Computed values

formula & space group & case & functional & remark & result \\
\hline
CH$_{3}$CH$_{2}$CH$_{2}$/Cu(111) & - & - & optB88-vdW//rev-vdW-DF2 & the same calculation in rev-vdW-DF2 missed its lab check & formation energy (reference species: CH$_{4}$(g), H$_{2}$(g)) 2.15 eV \\
clean Si(001)-2×1, strained by −1.5% in its plane & - & reaction In (adatom) + Si (top layer) → In (top layer) + Si (adatom) (an adatom's exchange into the top layer), 2.29 nm² cell & r2SCAN+rVV10 & not checked against measurements & Δ$_{r}$E 0.96 eV \\
free pair of neutral krypton and xenon atoms & - & lowest electronic state found, spin-unrestricted & scalar-relativistic r2SCAN & - & expectation value of the total spin-squared operator S² at r = 2.2 Å 0.00; expectation value of the total spin-squared operator S² at r = 2.4 Å 0.00; expectation value of the total spin-squared operator S² at r = 2.6 Å 0.00; expectation value of the total spin-squared operator S² at r = 2.8 Å 0.00; expectation value of the total spin-squared operator S² at r = 3 Å 0.00; expectation value of the total spin-squared operator S² at r = 3.25 Å 0.00 \\
gaseous TiCp(OMe)2 & - & name: (cyclopentadienyl)dimethoxotitanium & ωB97M-V//ωB97X-D3(BJ) & - & Ti 3d character of the orbital vacated on vertical ionization 83 %; Ti 4s character of the orbital vacated on vertical ionization 9 %; fraction of the vertically ionized orbital outside the occupied free-atom shells 4 %; rms radius of the hole orbital for vertical ionization 1.2 angstrom \\
Ni & Fm-3m & F trapped at a vacancy, ferromagnetic, vacancies in equilibrium, under 1 bar each of HF and H2, if no compound forms & r2SCAN on rescaled RPBE geometries & not checked against measurements; this functional tends to overestimate metals' moments & common logarithm of the equilibrium F-to-host atom ratio in solid solution at 100 °C -43.2; common logarithm of the equilibrium F-to-host atom ratio in solid solution at 400 °C -25.1; common logarithm of the equilibrium F-to-host atom ratio in solid solution at 800 °C -16.6 \\
clean TiN(100) surface & - & etch step *Ti + *NH2 + HF(g) → *Ti-F + NH3(g) (HF turning NH2 into NH3; once the site has reacted with 2 HF), 1.16 nm² cell & rev-vdW-DF2//r2SCAN+rVV10 & not checked against measurements; its electronic state is in doubt & energy of the adsorbed products relative to the separated reactants, before desorption -1.94 eV; energy of the desorbed gaseous product relative to its adsorbed state 1.35 eV \\
gaseous Ti(OH)4 & - & name: tetrahydroxotitanium & ωB97X-D3(BJ) & - & Hirshfeld charge q(Ti) 0.69 e; net charge of each hydroxo group from Hirshfeld population analysis -0.17 e \\
hcp Ru(0001) / B20 PtAl(001) junction & - & listed from the bottom up, matched at 15:4 surface cells, strained by up to 1%, each crystal's close-packed rows turned from the last one's by 7° & PBEsol & the same calculation in r2SCAN missed its lab check; an idealized interface & work of adhesion between the lower Ru and the upper PtAl 3.24 J m-2 \\
transfer of one hydrogen atom from SiH$_{2}$Cl$_{2}$* to the surface, leaving SiHCl$_{2}$*, on Cl-modified CoSi(100) (Co/Si-terminated, 8.5 preadsorbed Cl/nm²) & - & 1.17 nm² cell & optB88-vdW//rev-vdW-DF2 & the same calculation in rev-vdW-DF2 missed its lab check on clean surfaces' barriers; the surface itself rearranges; getting through the layer probably has a higher barrier; the top lies below the separated reactants or products & transition-state energy relative to the gas-phase reactant 0.69 eV \\
F/Si(100)-(2×1) (1 ML, one F per dimer atom) & - & surface F atom (bonded to Si, and to Hf of the adsorbate; level with the adsorbate-free surface's top heavy atom) beside intact adsorbed HfCl4, coverage 0.85 per nm² & r2SCAN ΔSCF on r2SCAN+rVV10 geometries & its lab check passed, but had no case like this; at best metastable, as a reacted form is lower & F 1s XPS peak position on a binding-energy scale zeroed at the adsorbate-free surface's vacuum level and calibrated with one measured line 692.33 eV \\
substitutional Cu at a lattice site 0.7 Å below the stepped Rh(211) surface & - & - & rev-vdW-DF2 & - & Cu height above the topmost atoms of the clean surface -0.66 angstrom; off-site displacement of Cu 0.09 angstrom; nearest Cu–Rh separation 2.62 angstrom; Bader charge on Cu 0.18 e; greatest distance moved by a host atom 0.05 angstrom \\
free pair of neutral cobalt and tin atoms & - & lowest electronic state found, head-on collision, by centre-of-mass energy & scalar-relativistic PBE0 & not checked against measurements & r$_{min}$ at 1000 eV 0.616 angstrom; r$_{min}$ at 3000 eV 0.4434 angstrom \\
the reaction cyclo[C(CHC)CCHCHCCH(O)]* → CCHCHCC(CHC)CHO* on Ru(10-15) & - & - & rev-vdW-DF2 & not checked against measurements & reaction energy relative to isolated adsorbed species, without coadsorbate interactions -0.67 eV \\
F$_{2}$ adsorbed on 4H-SiC(0001) with monolayer OH termination of the top Si atoms & - & coverage 1.02 per nm², reacted: split into F (on Si) and HF (with H from the surface, unbound), 1 F-F bond opened & rev-vdW-DF2//r2SCAN+rVV10 & not checked against measurements; an idealized termination; other products may be lower & reactive chemisorption energy, gas-phase reference (negative = exothermic) -3.87 eV \\
amorphous indium-zinc oxide (1:3 In:Zn) & - & Zn atom (bonded to 4 O; 3.51 Å from the defect) at an O vacancy holding one H (charge +1; as H on metal; the missing O was bonded to 1 In and 3 Zn; nearest metals Zn at 1.9 Å, In at 2.1 Å, Zn at 2.3 Å, Zn at 2.8 Å and Zn at 3.2 Å) & HSE06 on r2SCAN geometries & such values missed their lab check; a learned potential made the glass & ⁶⁷Zn quadrupolar coupling constant C_Q 18.1 MHz \\
gas-phase dissociative ionization e⁻ + AsEt → As + C2H5⁺ + 2 e⁻ & - & - & PBE0-D3(BJ)//ωB97X-D3(BJ) & not checked against measurements & thermochemical onset at 0 K 10.43 eV \\
gas-phase proton-transfer reaction MoOCl$_{4}$ + HCOOH → MoO(HCOO)Cl$_{3}$ + HCl & - & - & r2SCAN-D4//ωB97X-D3(BJ) & the same calculation in ωB97M-V missed its lab check on transition metals' reaction enthalpies & enthalpy of reaction at 298 K -0.3 kJ/mol \\
NiAl & Pm-3m & step along [001] on the (110) surface, unreconstructed, one layer high, from the vicinal (430) surface with terraces 14.2 Å wide, second lowest-energy edge termination in PBEsol at midway chemical potentials, whose least coordinated atom is Ni with 8 neighbours, with 0.5 fewer Al atoms per period than the crystal and its terraces would have, for the Ni atom with 8 neighbours within 2.98 Å & PBEsol & - & displacement u$_{⊥}$ from the bulk lattice site (normal to the vicinal plane, positive outwards) -0.17 angstrom; mean bond-length relaxation (d − d$_{bulk}$)/d$_{bulk}$ -2.4 %; centre of gravity of the occupied d states referenced to the Fermi energy -1.55 eV \\
O vacancy next to 2 substitutional N on 2 neighboring O sites, near the interface of amorphous HfO$_{2}$ on amorphous In$_{2}$O$_{3}$ & - & 5.4 Å into the amorphous HfO2 from interface 1 & r²SCAN & one site in one model; a nearby site is lower; a lower state of another sort isn't counted; includes a wider rearrangement of the stack; the same calculation in HSE06 missed its lab check & E$_{t}$ − E$_{v}$ (+3/+2), a-In$_{2}$O$_{3}$ 0.13 eV \\
gaseous Si2H4 & - & name: disilene & ωB97X-D3(BJ) & - & Hirshfeld partial charge of each SiH$_{2}$ moiety 0.00 e \\
LuRhIn & Pnma & r2SCAN structure, axes b < a < c & r2SCAN + Boltzmann transport with a constant mean free path & not checked against measurements & relative resistivity change in a transverse magnetic field (orbital effect, averaged over three axes, B times mean free path of 100 T nm) 1.9 %; relative resistivity change in a transverse magnetic field (orbital effect, averaged over three axes, B times mean free path of 1000 T nm) 47 %; longitudinal orbital MR (three-axis average, field × mean free path = 100 T nm) 1.1 %; longitudinal orbital MR (three-axis average, field × mean free path = 1000 T nm) 23 % \\
N dangling bond bonded to three Ga in the SiO$_{2}$/GaN(1$\bar{1}$00) interfacial region & - & 1.0 Å into the GaN from interface 1 & HISS & one site in one model; shallow levels aren't counted & stable charge state at the VBM of GaN 0.00 e; stable charge state for the Fermi level at the GaN conduction band minimum -1 e \\
3-layer stack of H-MoTe2 in AbA CaC AcA stacking & - & sites lettered from the bottom, anions in capitals & rev-vdW-DF2 & not checked against measurements & lattice parameter fixed to that of the isolated monolayer 3.523 angstrom; E$_{b}$ per interface 23.36 meV/Å^2; electrostatic potential step Δφ across the slab (vacuum above minus below) 57.8 mV; out-of-plane 2D polarisation (positive upwards) 0.512 pC/m \\
θ-CuAl2 & I4/mcm & Pd on Cu's site & r²SCAN & not checked against measurements & lowest principal value of the force dipole tensor (positive when it dilates the crystal) 3.1 eV; second-largest principal component of the elastic dipole tensor (positive if the defect expands the lattice) 3.1 eV; P$_{1}$ (elastic dipole principal values ordered P$_{1}$ ≥ P$_{2}$ ≥ P$_{3}$, positive for dilatation of the crystal) 4.3 eV \\
Si-O bond breaking by HF$_{2}$⁻ in the water-solvated Si(CH$_{3}$)$_{2}$F-OSiH$_{3}$ cluster model of a low-permittivity organosilicate & - & 3 further explicit waters, etchant at 1 mol/L, associative path & ωB97M-V/SMD//B3LYP-D4 & this method missed its lab check & electronic complexation energy (reactant complex minus separated reactants) -25.9 kJ/mol; TS1 electronic energy relative to the free reactants (Si-F bond forms) -11.5 kJ/mol; E$_{el}$(adduct intermediate) − E$_{el}$(separated reactants) -22.3 kJ/mol; relative electronic energy of transition state 2 (Si-O scission and H transfer, separated reactants as zero) 0.9 kJ/mol; E$_{elec}$(PC) rel. to isolated reactants -25.9 kJ/mol \\
amorphous oxide with a metal composition of In:Ga:Zn = 1:1:4 & - & O atom (bonded to 1 Ga and 2 Zn at 1.82 to 1.94 Å), defect-free, quenched sample 3 & HSE06 on r2SCAN geometries & such values missed their lab check; a learned potential made the glass & ¹⁷O quadrupole coupling constant (C_Q) 4.20 MHz \\
gaseous SF2Cl & - & name: chlorodifluorosulfur & ωB97M-V//ωB97X-D3(BJ) & - & sulfur 3p content of the orbital containing the added electron in the relaxed negative ion 65 %; chlorine 3p content of the orbital containing the added electron in the relaxed negative ion 20 %; fluorine 2p content of the orbital containing the added electron in the relaxed negative ion 14 %; RMS radius of the excess-electron orbital in the relaxed anion 1.7 angstrom \\
single Cu adatom on fcc Co(111) & - & - & r2SCAN+rVV10 & this method missed its lab check on barriers & hopping barrier along the easiest diffusion direction 0.058 eV \\
gaseous pentacarbonyliron (Fe(CO)5) & - & C atom (bonded to O and Fe; the lower in binding energy of 2 such; one of 3 alike), isolated molecule & r2SCAN ΔSCF on r2SCAN+rVV10 geometries & - & E$_{B}$(C 1s) (E$_{vac}$ = 0, calibrated to one experimental line) 293.77 eV; carbon 1s core-electron binding energy shift (ΔCEBE) from C bonded to 4 H in gaseous CH$_{4}$ 2.93 eV; C 1s binding-energy shift excluding final-state relaxation, relative to C coordinated to 4 H in gaseous CH$_{4}$ 4.27 eV; C 1s core-level shift minus its initial-state part, relative to C bonded to 4 H in gas-phase CH$_{4}$ -1.34 eV \\
polar orthorhombic (Pca21) Hf0.5Zr0.5O2 with Sc on 6.25% of the cation sites and compensating vacancies on 1.56% of the O sites & - & (001) film at +1% biaxial strain, one quasi-random Hf15Zr15Sc2O63 cell, single domain, axis 1 the long one and 3 along the polarization as counted from fluorite & LDA & not checked against measurements & elastic stiffness coefficient c11 (Voigt notation) 365 GPa; elastic stiffness coefficient c22 (Voigt notation) 386 GPa; elastic stiffness coefficient c33 (Voigt notation) 371 GPa; elastic stiffness coefficient c23 (Voigt notation) 127 GPa; elastic stiffness coefficient c13 (Voigt notation) 118 GPa; elastic stiffness coefficient c12 (Voigt notation) 140 GPa \\
monoclinic HfO$_{2}$, space group P21/c, doped with scandium (6.25% of cation sites) and containing 1.56% compensating oxygen vacancies & - & clamped to the polar phase's (001) plane at -3% biaxial strain, in its own lowest orientation, one quasi-random Hf30Sc2O63 cell & HSE06 on r2SCAN+rVV10 geometries & not checked against measurements & film energy relative to the polar orthorhombic phase (Pca2_1) film -55.1 meV per formula unit \\
CaIrIn4 & Pmma & r2SCAN structure, axes b < c < a & PBEsol + Boltzmann transport with a constant relaxation time & the same calculation in r2SCAN missed its lab check on Hall coefficients for a constant mean free path & normal Hall coefficient at 295 K (low field along a, negative for n-type conduction) 9.53 ×10⁻¹⁰ m³/C; initial slope dρ_H/dB of the ordinary Hall resistivity for B ∥ b at 295 K (negative if electron-like) 10.6 ×10⁻¹⁰ m³/C; ordinary Hall coefficient R$_{0}$ in the low-field limit (T = 295 K, H ∥ c, negative for electrons) 7.35 ×10⁻¹⁰ m³/C; directional mean of the ordinary Hall coefficient for ω$_{cτ}$ ≪ 1 at 295 K (R$_{H}$ < 0 for electrons) 9.15 ×10⁻¹⁰ m³/C \\